Simulation summary

[PBEsol+D3] ordered Al0.75Ga0.25P in P-43m, no. 215 (remark: doubtful: it includes the strain energy of another functional's geometry): mixing energy relative to AlP and GaP in the F-43m structure = 3.173 meV atom⁻¹
[GFN1-xTB (tight binding)] ordered Al0.25Ga0.75P in P-43m, no. 215: mixing energy relative to AlP and GaP in the F-43m structure = -34.49 meV atom⁻¹